| Crystal | Symmetry | System | Theory | Remark | Result |
|---|---|---|---|---|---|
| MoP | No. 187 | Ge hopping between interstitial positions | r2SCAN meta-GGA | not checked against measurements | barrier to migration parallel to the (001) plane 1.39 eV; 3D migration barrier 1.45 eV; formation energy of the highest transition state for Ge migration, referenced to bulk Ge 7.35 eV; relative energy of the true interstitial configuration, referenced to the most stable configuration with the atom on a host site 0.82 eV; interstitial migration energy Em along a path that never takes a substitutional site 0.63 eV |
| Ni2Si | No. 62 | Mg diffusion by exchange with a vacancy, on Ni's site, paired with a vacancy of Ni, axes b < a < c | optB86b-vdW on r2SCAN geometries | not checked against measurements; activation energies built on it missed their lab check | Em along [100] 1.48 eV; in-plane (001) migration barrier, upper bound 1.56 eV; upper limit on the migration energy for diffusion in all three dimensions 1.82 eV; highest transition-state energy among the impurity hops, referenced to the ground-state impurity–vacancy complex 1.34 eV |
| Ru2Al3 | No. 139 | Ti diffusion by exchange with a vacancy, on Al's site, paired with a vacancy of Al | RPBE on r2SCAN geometries | not checked against measurements; a lower, disordered structure isn't counted; an upper bound; activation energies built on it missed their lab check | barrier to migration parallel to the (001) plane 0.84 eV; upper limit on the migration energy for diffusion in all three dimensions 3.26 eV; highest transition-state energy among the impurity hops, referenced to the ground-state impurity–vacancy complex 0.84 eV |
| hexagonal La2O3 | No. 164 | La-vacancy-assisted migration of La-site Sc, path: the lowest for long-range travel within one plane, charge -3 | DD-r2SCAN | not checked against measurements | migration barrier 1.86 eV |
| diffusion of the interstitial O in bulk Al3Sc | - | - | rev-vdW-DF2 | the same calculation in r2SCAN missed its lab check | migration energy 0.50 eV |
| OsAl | No. 221 | Sc diffusion by exchange with a vacancy, starting from Sc on Os's site and a vacancy of Os, whose lowest pair has Sc moved to Al's site | optB86b-vdW on r2SCAN geometries | not checked against measurements; an upper bound; activation energies built on it missed their lab check | 3D migration barrier 2.78 eV; highest transition-state energy among the impurity hops, referenced to the ground-state impurity–vacancy complex 1.64 eV |
| diffusion of the pair of substitutional Ta and a vacancy on Al sites in bulk CsCl-type IrAl | - | - | RPBE | not checked against measurements | migration energy 3.91 eV |
| Ni3Si | No. 221 | Ge hopping between interstitial positions | r2SCAN meta-GGA | not checked against measurements | barrier to migration parallel to the (100) plane 0.81 eV; 3D migration barrier 1.25 eV; formation energy of the highest transition state for Ge migration, referenced to bulk Ge 4.73 eV |
| diffusion of the O self-interstitial along the (011) twin boundary in monoclinic HfO2 | - | charge -2 | GGA-PBEsol | the same calculation in r2SCAN missed its lab check; no finite-size charge correction; the two grains differ in potential | Em along [100] 1.02 eV; Ea for in-plane migration perpendicular to [100] 1.02 eV; lowest-direction migration energy relative to bulk 0.80 eV |
| HfC | No. 225 | Pd diffusion by exchange with a vacancy, on C's site, paired with a vacancy of C | PBEsol on r2SCAN geometries | not checked against measurements; activation energies built on it missed their lab check | 3D migration barrier 3.49 eV; highest transition-state energy among the impurity hops, referenced to the ground-state impurity–vacancy complex 1.82 eV |
| Ti2N | P42/mnm | In migration by the interstitial mechanism | PBEsol on r2SCAN geometries | not checked against measurements; a lower, disordered structure isn't counted | Em along [001] 0.29 eV; 3D migration barrier 2.24 eV; formation energy of the highest transition state for In migration, referenced to bulk In 6.79 eV |
| Ti2CN | No. 141 | Ti-vacancy-assisted migration of Ti-site Sc, an ordered alloy | optB86b-vdW on r2SCAN geometries | not checked against measurements; activation energies built on it missed their lab check | 3D migration barrier 4.51 eV; highest transition-state energy among the impurity hops, referenced to the ground-state impurity–vacancy complex 4.36 eV |
| TiB2 | No. 191 | Mg diffusion by exchange with a vacancy, on Ti's site, paired with a vacancy of Ti | RPBE on r2SCAN geometries | not checked against measurements; activation energies built on it missed their lab check | barrier to migration parallel to the (001) plane 5.39 eV; upper limit on the migration energy for diffusion in all three dimensions 8.23 eV; highest transition-state energy among the impurity hops, referenced to the ground-state impurity–vacancy complex 2.60 eV |
| W2C | No. 162 | Sn hopping between interstitial positions | PBEsol on r2SCAN geometries | not checked against measurements; a lower, disordered structure isn't counted | barrier to migration parallel to the (001) plane 0.97 eV; 3D migration barrier 2.53 eV; formation energy of the highest transition state for Sn migration, referenced to bulk Sn 8.97 eV |
| diffusion of the pair of substitutional Co and a vacancy on Cu sites along the (112)[1-10] symmetric tilt grain boundary in θ-CuAl2 | - | - | GGA-PBEsol | not checked against measurements; a path might leave an antisite behind; a lower path may exist | Em along [1-10] 2.75 eV; Em along [11-1] 2.75 eV; lowest-direction migration energy relative to bulk 0.56 eV; migration barrier in the easiest direction minus the bulk's, plus the segregation energy -0.64 eV |
| ZrC | No. 225 | Sb diffusion by exchange with a vacancy, on Zr's site, paired with a vacancy of Zr | r2SCAN meta-GGA | not checked against measurements; a lower path may be missing; activation energies built on it missed their lab check | 3D migration barrier 5.14 eV; highest transition-state energy among the impurity hops, referenced to the ground-state impurity–vacancy complex 3.12 eV |
| Hf | No. 194 | Mn hopping between interstitial positions | PBEsol on r2SCAN geometries | not checked against measurements; activation energies built on it missed their lab check | Em along [001] 0.12 eV; 3D migration barrier 0.35 eV |
| Ti3SiC2 | P63/mmc | Pd migration by the vacancy mechanism, on Si's site, paired with a vacancy of Si | r2SCAN meta-GGA | not checked against measurements; activation energies built on it missed their lab check | barrier to migration parallel to the (001) plane 0.70 eV; highest transition-state energy among the impurity hops, referenced to the ground-state impurity–vacancy complex 0.32 eV |
| Rh | No. 225 | Cd diffusion by exchange with a vacancy, on Rh's site, paired with a vacancy of Rh | r2SCAN meta-GGA | not checked against measurements | 3D migration barrier 1.85 eV; highest transition-state energy among the impurity hops, referenced to the ground-state impurity–vacancy complex 0.85 eV; solute–vacancy binding energy (positive = attractive) 0.24 eV |
| diffusion of the pair of substitutional Zr and a vacancy on Ru sites in bulk CsCl-type RuAl | - | - | GGA-PBEsol | not checked against measurements | migration energy 2.54 eV |
| c-BAs | - | Sn hopping between interstitial positions, path: the lowest for long-range travel, charge 0 | HSE06 hybrid DFT | not checked against measurements | migration barrier 2.82 eV; volume of migration, defined as +∂Em/∂p -6.5 Å^3; strain derivative of the migration barrier for biaxial strain in the (001) plane (tensile positive), minimum over orientations 54 meV/%; maximum ∂Em/∂ε_biax over orientations, (001) plane, tensile strain positive 159 meV/%; (∂Em/∂ε)_min over orientations, uniaxial stress along [110], tension positive 24 meV/%; (∂Em/∂ε)_max over orientations, uniaxial stress along [110], tension positive 104 meV/% |
| RhAl | No. 221 | Sc diffusion by exchange with a vacancy, on Rh's site, paired with a vacancy of Rh | RPBE on r2SCAN geometries | not checked against measurements; an upper bound; activation energies built on it missed their lab check | 3D migration barrier 3.41 eV; highest transition-state energy among the impurity hops, referenced to the ground-state impurity–vacancy complex 1.68 eV |
| Ti5Si3 | No. 193 | Hf diffusion by exchange with a vacancy, on Ti's site, paired with a vacancy of Ti | RPBE on r2SCAN geometries | not checked against measurements; a structure wasn't relaxed in its final electronic state; activation energies built on it missed their lab check | Em along [001] 2.73 eV; upper limit on the migration energy for diffusion in all three dimensions 3.46 eV; highest transition-state energy among the impurity hops, referenced to the ground-state impurity–vacancy complex 2.69 eV |
| diffusion of the pair of substitutional Al and a vacancy on Si sites along the Σ11 (113)[1-10] symmetric tilt grain boundary in fluorite CoSi2 | - | - | GGA-PBEsol | not checked against measurements; a lower path may exist | Em along [1-10] 2.45 eV; Em along [33-2] 2.65 eV; lowest-direction migration energy relative to bulk 0.60 eV; migration barrier in the easiest direction minus the bulk's, plus the segregation energy -1.82 eV |
| Ti2AlN | No. 194 | Ag hopping between interstitial positions | HSE06 on r2SCAN geometries | not checked against measurements; a hybrid on so coarse a k-mesh is unreliable in a metal | barrier to migration parallel to the (001) plane 0.14 eV |
| diffusion of the Al self-interstitial along the coincidence interface of RuAl(110) with Ti(0001) | - | matched at 10:18 surface cells, rotated by 5.3°, Ti strained by -2.2% and -4.2% | RPBE | the same calculation in r2SCAN missed its lab check; an idealized interface; metastable, as the host can rebuild around the defect; a path might leave an antisite behind; may depend on the cell's width | Em along [001] 2.02 eV; Em along [1-10] 2.02 eV |
| Ti2AlC | No. 194 | Ir hopping between interstitial positions | r2SCAN meta-GGA | not checked against measurements | barrier to migration parallel to the (001) plane 0.66 eV; upper limit on the migration energy for diffusion in all three dimensions 7.68 eV; formation energy of the highest transition state for Ir migration, referenced to bulk Ir 0.21 eV |
| diffusion of the Mo self-interstitial along the coincidence interface of tetragonal MoSi2(110) with N-terminated wurtzite AlN(000-1) | - | matched at 4:9 surface cells, rotated by 0.1°, AlN strained by -2.8% and -3.1% | RPBE | the same calculation in r2SCAN missed its lab check; an idealized interface; the defect's lowest form includes an antisite, and might come apart | Em along [-111] 2.09 eV; Ea for in-plane migration perpendicular to [-111] 2.09 eV; lowest-direction migration energy relative to bulk 0.83 eV; migration barrier in the easiest direction minus the bulk's, plus the segregation energy -5.67 eV |
| TiC | Fm-3m | Ca migration by the vacancy mechanism, on Ti's site, paired with a vacancy of Ti | RPBE on r2SCAN geometries | not checked against measurements; an upper bound; a lower path may be missing; activation energies built on it missed their lab check | 3D migration barrier 4.19 eV; highest transition-state energy among the impurity hops, referenced to the ground-state impurity–vacancy complex 4.14 eV |
| Ta2N | No. 162 | Pt diffusion by exchange with a vacancy, on Ta's site, paired with a vacancy of Ta | optB86b-vdW on r2SCAN geometries | not checked against measurements; activation energies built on it missed their lab check | Em along [001] 3.54 eV; upper limit on the migration energy for diffusion in all three dimensions 3.84 eV; highest transition-state energy among the impurity hops, referenced to the ground-state impurity–vacancy complex 1.82 eV |
| NbC | Fm-3m | Cr migration by the vacancy mechanism, on Nb's site, paired with a vacancy of Nb | PBEsol on r2SCAN geometries | not checked against measurements; the ideal crystal is unstable in this method; activation energies built on it missed their lab check | 3D migration barrier 4.59 eV; highest transition-state energy among the impurity hops, referenced to the ground-state impurity–vacancy complex 3.17 eV |
| V2N | No. 162 | Cd hopping between interstitial positions | PBEsol on r2SCAN geometries | not checked against measurements | barrier to migration parallel to the (001) plane 1.70 eV; 3D migration barrier 2.68 eV; formation energy of the highest transition state for Cd migration, referenced to bulk Cd 9.28 eV |